Simulation summary

Compound & Case & Functional & Remark & Result \\
\hline
bare Al(111) & surface Al atom (bonded to 6 Al, and to 2 O of the adsorbate; 0.2 Å above the adsorbate-free surface's top heavy atom) beside reacted RuO4 (split into O3Ru (on Al) and O (on Al)), coverage 0.91 per nm² & PBEsol ΔSCF on r2SCAN+rVV10 geometries & its lab check passed, but had no case like this; other products may be lower & Al 2p3/2 core-level binding energy relative to E$_F$ (calibrated against one experimental peak) 73.45 eV; ΔE$_B$(Al 2p3/2) relative to the substrate line 0.81 eV \\
AlN(0001) with 0.75 F per top-layer Al atom & surface Al atom (bonded to F and 3 N; 1.8 Å below the adsorbate-free surface's top heavy atom; Al-F 1.66 Å, Al-N 1.88 to 1.91 Å) beside intact adsorbed Hf(NMe2)4, coverage 1.00 per nm² & r2SCAN ΔSCF on r2SCAN+rVV10 geometries & its lab check passed, but had no case like this; the slab has an unscreened polarization field; partly dissociated, with a bond stretched by over 18%; the slab's own field lowers the top's lines by roughly 0.55 eV against the substrate's; its calibration, in a metal, may not carry over; a bond of the surface opens & Al 2p3/2 core ionization energy (relative to the vacuum level of the surface with no adsorbate, calibrated using one experimental peak) 79.65 eV \\
clean amorphous Al$_2$O$_3$ & surface Al atom (bonded to 4 O, and to P of the adsorbate; 1.2 Å below the adsorbate-free surface's top heavy atom) beside intact adsorbed PH3, coverage 0.90 per nm² & HSE06 ΔSCF on r2SCAN+rVV10 geometries & its lab check passed, but had no case like this; one small patch, and a learned potential made the glass; its calibration, in a metal, may not carry over & Al 2p3/2 core ionization energy (relative to the vacuum level of the surface with no adsorbate, calibrated using one experimental peak) 80.19 eV \\